First-principles data

acetylacetone (enol) adsorbed on Ru(0001), with a full layer of H in fcc hollows, coverage 0.99 per nm², intact | r²SCAN+rVV10 | shortest nonbonded distance from adsorbate H to surface Ru 3.14 Å